Computed values

At the DFT (r2SCAN) level, t-phase ZrO2 (space group P42/nmc) with 25 cation% Ce (stress-free, Zr24Ce8O64 SQS supercell, one configuration) (remark: the same calculation in r2SCAN+rVV10 missed its lab check) shows a tr(ε^S)/3 (static, relative) of 51.1, a smallest eigenvalue of the static εr tensor at zero strain change of 23.7, a second-largest principal static permittivity at constant strain of 59.2 and a highest principal component of the static clamped-strain permittivity of 70.4.
At the r²SCAN+rVV10 level, polar orthorhombic (Pca21) HfO2 with Ga on 18.8% of the cation sites and compensating vacancies on 4.69% of the O sites (stress-free, one quasi-random Hf26Ga6O61 cell) shows a tr(ε^S)/3 (static, relative) of 21.0, a static dielectric constant along the long a axis at fixed strain of 19.1, a static dielectric tensor component ε22 at constant strain of 22.2 and a static relative permittivity εr along the polar c-axis at constant strain of 21.6.
At the DFT (LDA) level, Ruddlesden-Popper Sr3Ti2O7 ((001) film clamped to the lattice of LaNiO3, space group Ccce, the ideal Ruddlesden-Popper cell's axes a ≤ b, single domain at 0 K and fixed strain) (remark: the same calculation in r2SCAN+rVV10 missed its lab check) shows a ⟨εs⟩ of 50.8, a static out-of-plane permittivity of 32.8, a static dielectric tensor component εaa of 59.8, a static εr along b of 59.8 and a static permittivity parallel to the c axis of 32.8.
At the DFT-PBEsol level, rutile-structured TiO2 with 1 magnesium substituted for titanium and 1 missing oxygen atom per 8 formula units (lowest-energy configuration found, (110) film epitaxially strained to RuO2, space group P1, ideal rutile axes with a ≤ b, single domain at 0 K and constant strain) (remark: the same calculation in r2SCAN+rVV10 missed its lab check; for one orientation of the dopants; the cell is polar, so this may be a frozen ferroelectric's response; undoped rutile TiO2 comes out much too soft) shows a ⟨εs⟩ of 129, a static out-of-plane permittivity of 101, a static dielectric tensor component εaa of 84.6, a static εr along b of 83.4 and a static permittivity parallel to the c axis of 218.
At the r²SCAN+rVV10 level, polar orthorhombic (Pca21) HfO2 with In on 3.12% of the cation sites and Nb on 3.12% of the cation sites (stress-free, one quasi-random Hf30InNbO64 cell) shows a tr(ε^S)/3 (static, relative) of 21.4, a static dielectric constant along the long a axis at fixed strain of 19.2, a static dielectric tensor component ε22 at constant strain of 23.3 and a static relative permittivity εr along the polar c-axis at constant strain of 21.8.
At the r²SCAN+rVV10 level, monoclinic (P21/c) Hf0.5Zr0.5O2 with uncompensated vacancies on 1.56% of the O sites (clamped to the polar phase's (111) plane at +2% biaxial strain, in its own lowest orientation, one quasi-random Hf16Zr16O63 cell) (remark: not checked against measurements) shows a tr(ε^S)/3 (static, relative) of 19.8, a strain-clamped static relative permittivity normal to the film, long axis at about 55° and twofold axis at about 55° to the normal, which lies in the obtuse angle of 20.5, a direction-averaged optical permittivity of 5.07, a smallest eigenvalue of the static εr tensor at zero strain change of 16.7, a second-largest principal static permittivity at constant strain of 21.0 and a highest principal component of the static clamped-strain permittivity of 21.8.
At the DFT-PBEsol level, a TiO2/SnO2 superlattice (anatase structure, (100) orientation) (1 and 1 cation planes in turn, stress-free, space group Pmma, the ideal anatase cell's axes, single domain at 0 K and fixed strain) (remark: the same calculation in r2SCAN+rVV10 missed its lab check) shows a ⟨εs⟩ of 64.6, a static dielectric constant perpendicular to the layers of 74.6, a static dielectric tensor component εaa of 74.6, a static εr along b of 105 and a static permittivity parallel to the c axis of 13.9.
At the DFT (r2SCAN) level, monoclinic (P21/c) ZrO2 with La on 18.8% of the cation sites and compensating vacancies on 4.69% of the O sites (stress-free, one quasi-random Zr26La6O61 cell) shows a tr(ε^S)/3 (static, relative) of 21.8, a smallest eigenvalue of the static εr tensor at zero strain change of 19.2, a second-largest principal static permittivity at constant strain of 22.3 and a highest principal component of the static clamped-strain permittivity of 23.9.
According to DFT-PBEsol, monoclinic (P21/c) ZrO2 with Sc on 6.25% of the cation sites and compensating vacancies on 1.56% of the O sites (clamped to the polar phase's (001) plane at -2% biaxial strain, in its own lowest orientation, one quasi-random Zr30Sc2O63 cell) (remark: not checked against measurements) has a tr(ε^S)/3 (static, relative) of 19.2, an out-of-plane static dielectric constant (constant strain, long axis parallel to the film normal, twofold axis perpendicular to it) of 16.5, a direction-averaged optical permittivity of 5.28, a smallest eigenvalue of the static εr tensor at zero strain change of 16.3, a second-largest principal static permittivity at constant strain of 20.2 and a highest principal component of the static clamped-strain permittivity of 21.1.
According to DFT-PBEsol, Hf-doped SrTiO3 perovskite (1 Hf replacing Ti per 4 f.u.) ((111) film at +2% biaxial strain, space group P1, pseudocubic axes a ≤ b ≤ c, single domain at 0 K and fixed strain) (remark: the same calculation in r2SCAN+rVV10 missed its lab check; a very soft mode makes the permittivity uncertain normal to the film; for one orientation of the dopants; the cell is polar, so this may be a frozen ferroelectric's response; omits the quantum motion that keeps real SrTiO3 non-polar) has a ⟨εs⟩ of 68.6, a static out-of-plane permittivity of 75.3, a static dielectric tensor component εaa of 84.5, a static εr along b of 74.4 and a static permittivity parallel to the c axis of 46.8.
According to r²SCAN+rVV10 with PBEsol's Born charges and ε∞, the 8-formula-unit anatase TiO2 cell containing 1 substitutional Bi_Ti and 1 interstitial H_i (most stable of the configurations tested, unstressed P1 structure, axes as in ideal anatase with a ≤ b, single-domain constant-strain values at 0 K) (remark: this method missed its lab check; the cell is polar, so this may be a frozen ferroelectric's response) has a ⟨εs⟩ of 39.9, a static dielectric tensor component εaa of 37.0, a static εr along b of 54.1 and a static permittivity parallel to the c axis of 28.6.
According to DFT-PBEsol, tetragonal (P42/nmc) ZrO2 with Ce on 12.5% of the cation sites (stress-free, one quasi-random Zr28Ce4O64 cell) (remark: the same calculation in r2SCAN+rVV10 missed its lab check) has a tr(ε^S)/3 (static, relative) of 47.7, a smallest eigenvalue of the static εr tensor at zero strain change of 22.8, a second-largest principal static permittivity at constant strain of 57.6 and a highest principal component of the static clamped-strain permittivity of 62.8.
At the r²SCAN+rVV10 level, ZrO2 with the monoclinic P21/c structure and 6.25% cationic substitution by Ge (εxx = εyy = -2% referred to the polar phase's (001) plane, this phase's own lowest-energy orientation, one SQS realization, Zr30Ge2O64) (remark: not checked against measurements) shows a tr(ε^S)/3 (static, relative) of 19.1, an out-of-plane static dielectric constant (constant strain, long axis parallel to the film normal, twofold axis perpendicular to it) of 16.1, a direction-averaged optical permittivity of 4.88, a smallest eigenvalue of the static εr tensor at zero strain change of 15.9, a second-largest principal static permittivity at constant strain of 20.4 and a highest principal component of the static clamped-strain permittivity of 21.1.
According to DFT (LDA), Ruddlesden-Popper Sr2TiO4 with 4 Ba for Sr in 4 formula units (lowest arrangement found, stress-free, space group P4/nmm, the ideal Ruddlesden-Popper cell's axes a ≤ b, single domain at 0 K and fixed strain) (remark: the same calculation in r2SCAN+rVV10 missed its lab check) has a ⟨εs⟩ of 78.4, a static dielectric tensor component εaa of 108, a static εr along b of 108 and a static permittivity parallel to the c axis of 19.1.
At the r²SCAN+rVV10 level, Pca2₁ HfO2 with 3.12% Mg on cation sites, compensated by vacancies on 1.56% of O sites (film orientation (001), +3% biaxial strain, Hf31MgO63 simulation cell, one quasi-random structure) (remark: not checked against measurements) shows a tr(ε^S)/3 (static, relative) of 24.7, an out-of-plane static dielectric constant at fixed strain of 25.4, a direction-averaged optical permittivity of 4.63, a static dielectric constant along the long a axis at fixed strain of 20.0, a static dielectric tensor component ε22 at constant strain of 28.7 and a static relative permittivity εr along the polar c-axis at constant strain of 25.4.
At the DFT (r2SCAN) level, HfO2 (polar orthorhombic, No. 29) doped with Y and Ta on 6.25% and 6.25% of the cation sites respectively (stress-free, Hf28Y2Ta2O64 SQS supercell, one configuration) shows a tr(ε^S)/3 (static, relative) of 22.4, a static dielectric constant along the long a axis at fixed strain of 19.8, a static dielectric tensor component ε22 at constant strain of 24.7 and a static relative permittivity εr along the polar c-axis at constant strain of 22.8.